Within r2SCAN+rVV10, the reaction Ge-Se + HF → Ge-F + H-Se of one molecule with one Ge-Se bond in a-GeSe₂ (representative scissile bond of 2.41 Å, attacked Ge center 4-fold coordinated by Se, departing Se 2-fold by Ge with a bond angle of 103°) (remark: a learned potential made the glass; rough, as the saddle's unstable mode wasn't resolved; includes a lasting rearrangement of the glass; a higher saddle may lie on the way) is found to have a ZPE correction to the barrier measured from the separated reactants (free gas and empty glass) of -0.01 eV.
The reaction Si-H + H2 → Si-H + H2 of one molecule with one Si-H bond in non-crystalline SiCN hydrogenated to 21 at.% H (cell formula Si₄₆N₃₂C₂₆H₂₈) (reactive Si–H bond of 1.46 Å, one chosen for a low product, attacked Si bound to 1 H, 2 N, 1 C, leaving H bound to 1 Si) was studied in r2SCAN+rVV10 (remark: the glass is a bond-switching model; other bonds change too; this glass's gap and easiest reactions may be those of defects), where its ZPE correction to the barrier measured from the separated reactants (free gas and empty glass) equals 0.10 eV.
Within r2SCAN+rVV10, the reaction La-O + H2S → La-SH + H-O of one molecule with one La-O bond in a-La₂Si₂O₇ (single 2.41 Å bond chosen for low E_TS, 7 O around the attacked La, 1 Si and 2 La around the leaving O, whose other bonds make 97° and 121° with this one) (remark: a learned potential made the glass; other bonds change too; the attacked bond doesn't fully break) is found to have a ZPE correction to the barrier measured from the separated reactants (free gas and empty glass) of 0.01 eV and a change in zero-point energy on reaction (from the free molecule and the empty glass) of 0.14 eV.
Within r2SCAN+rVV10, the reaction Ga-O + CH3OH → Ga-OCH3 + H-O of one molecule with one Ga-O bond in a-InGaZnO₄ (one bond chosen for a low-lying TS, d(Ga–O) = 1.84 Å, ∠Ga–O–Ga = 114° and 152° from this bond, 4 O on the attacked Ga, 3 Ga on the leaving O) (remark: a learned potential made the glass; other bonds change too; the attacked bond doesn't fully break; a higher saddle may lie on the way) is found to have a ZPE correction to the barrier measured from the separated reactants (free gas and empty glass) of 0.01 eV.